Compound  Space group  System  Functional  Remark  Result
(0001) Nb$_{2}$Mn surface  P-3m1  5.7 Å thick  LDA  doubtful: it includes the strain energy of another functional's geometry  surface energy γ 2.53 J/m^2
SnSb$_{2}$Te$_{4}$  R-3m  isolated sheet, thickness 1 layer  PBE  -  calculated energy band gap 0.64 eV
CoAuZn2  #123  (110) surface plane, 6.6 Å thick  PBE  -  total magnetic moment per atom 0.24 μB per atom
(010) CaCdZn surface  Ima2  12.0 Å thick  PET-OMAD-S (machine-learned potential)  -  surface energy γ 0.82 J/m^2